With r2SCAN+rVV10, we obtain for a (1 0 0)-oriented monoclinic SnI2Br2 surface (C2/c) an ionization potential of 6.81 eV.
Calculations on a (11-23)-oriented rhombohedral AgAsO3 surface (R-3) with r2SCAN yield an ionization potential of 6.47 eV.
Calculations on a (10-14)-oriented rhombohedral YSc(BO3)2 surface (R-3) with r2SCAN yield an ionization potential of 6.65 eV.
Calculations on the (0001) surface of Bi2Sn2S5 (P-3m1) with r2SCAN+rVV10 yield an ionization potential of 5.83 eV.
With r2SCAN, we obtain for a (0001)-oriented surface of rhombohedral Rb2Mg3H8 (rubidium magnesium hydride) (R-3m) an ionization potential of 2.84 eV.
Calculations on a (1 0 1)-oriented surface of paratellurite (tellurium dioxide) with r2SCAN yield an ionization potential of 6.35 eV.
Calculations on the (11-20) surface of LuFeO3 (P63cm) with r2SCAN yield an ionization potential of 5.12 eV.
Calculations on a (1 0 0)-oriented surface of cubic ZnTa2N4 (zinc tantalum nitride) (Fd-3m) with r2SCAN yield an ionization potential of 5.00 eV.
With r2SCAN+U, we obtain for the (10-2) surface of ZnCrF5 (C2/c) an ionization potential of 7.02 eV.
Calculations on a (1 0 0)-oriented orthorhombic Na2Zn2Si2O7 surface (Ama2) with r2SCAN yield an ionization potential of 5.69 eV.
Calculations on a (0 1 2)-oriented surface of triclinic Cr8O21 (chromium oxide) (P-1) with r2SCAN+U yield an ionization potential of 7.68 eV.
Calculations on a (10-14)-oriented beta-potassium bismuth sulfide surface with r2SCAN yield an ionization potential of 4.74 eV.
Calculations on a (0 0 1)-oriented surface of tetragonal Hg3BeS4 (mercury beryllium sulfide) (I-42m) with r2SCAN yield an ionization potential of 5.78 eV.
Calculations on a (1 0 -1)-oriented surface of monoclinic Bi5Ru2O12 (bismuth ruthenium oxide) (C2/m) with r2SCAN yield an ionization potential of 4.38 eV.
With r2SCAN, we obtain for a (2 0 -1)-oriented monoclinic Al4SiO8 surface (C2/m) an ionization potential of 8.50 eV.
With r2SCAN+rVV10, we obtain for a (1 1 0)-oriented surface of monoclinic Tl3S2 (thallium sulfide) (P21/m) an ionization potential of 4.54 eV.
With r2SCAN, we obtain for the (001) surface of Zn2VO4 (Imma) an ionization potential of 5.30 eV.
Calculations on a (1 1 0)-oriented surface of sinoite (disilicon dinitride oxide) with r2SCAN yield an ionization potential of 6.92 eV.
With r2SCAN, we obtain for the (010) surface of SnGeO4 (Cmmm) an ionization potential of 7.61 eV.
Calculations on a (1 1 0)-oriented surface of orthorhombic Y3AlO6 (yttrium aluminum oxide) (Cmc21) with r2SCAN yield an ionization potential of 5.36 eV.
Calculations on a (0001)-oriented ilmenite-type zinc metagermanate surface with r2SCAN yield an ionization potential of 6.73 eV.
Calculations on a (1 0 0)-oriented alpha-manganese sulfide surface with r2SCAN yield an ionization potential of 4.94 eV.
Calculations on a (1 1 0)-oriented thortveitite-type scandium pyrogermanate surface with r2SCAN yield an ionization potential of 7.68 eV.
Calculations on a (0 0 1)-oriented monoclinic Ba2Zn(PO4)2 surface (C2/m) with r2SCAN yield an ionization potential of 5.90 eV.